Calculated properties

Ca3Zn8Sn3 [Immm] by r2SCAN meta-GGA -> reflectance (λ = 450 nm) 63 %, reflectance (λ = 550 nm) 63 %, reflectance (λ = 633 nm) 65 %, reflectance (λ = 650 nm) 66 %
Pd4Si [Cmmm] by r2SCAN meta-GGA -> reflectance (λ = 450 nm) 52 %, reflectance (λ = 550 nm) 52 %, reflectance (λ = 633 nm) 53 %, reflectance (λ = 650 nm) 54 %
MgPd3Ag [C2/c] by r2SCAN meta-GGA -> reflectance (λ = 450 nm) 53 %, reflectance (λ = 550 nm) 57 %, reflectance (λ = 633 nm) 60 %, reflectance (λ = 650 nm) 60 %
Ni2CuSn [Fm-3m] by r2SCAN meta-GGA -> reflectance (λ = 450 nm) 33 %, reflectance (λ = 550 nm) 44 %, reflectance (λ = 633 nm) 48 %, reflectance (λ = 650 nm) 49 %